F<sub>6</sub>NbV (P-1, #2), (011) facet, F termination above 2 F, from the bulk band edges by r2SCAN+U → ionization potential 4.85 eV
2H delafossite CuO<sub>2</sub>Y, (10-11) facet, half a plane of Y termination above O, from the bulk band edges by hybrid DFT (HSE06) → ionization potential 3.88 eV
strontium hypophosphite (C2/c, #15), (110) facet, H termination above half a plane of O and P, from the bulk band edges by r2SCAN+rVV10 → ionization potential 7.06 eV
Sr2MnMoO6 (P21/c), (10-1) surface, ending in O over O and O, from the bulk band edges by r2SCAN+U → ionization potential 5.14 eV
Al<sub>4</sub>BaS<sub>7</sub> (Pmn2<sub>1</sub>, #31), (100) facet, half a plane of BaS termination above AlS<sub>2</sub>, from the bulk band edges by DFT (r2SCAN) → ionization potential 5.74 eV
Mg<sub>2</sub>O<sub>8</sub>V<sub>3</sub> (C2/m, #12), (31-1) facet, O termination above O and VO, from the bulk band edges by r2SCAN+U → ionization potential 5.55 eV
Ba<sub>2</sub>CaF<sub>2</sub>O<sub>2</sub> (I4/mmm, #139), (101) facet, half a plane of CaO termination above F, from the bulk band edges by DFT (r2SCAN) → ionization potential 3.70 eV
F<sub>6</sub>Mn<sub>4</sub>O (P4<sub>2</sub>/nmc, #137), (201) facet, 3 F termination above O, 3 F and 4 Mn, from the bulk band edges by r2SCAN+U → ionization potential 5.73 eV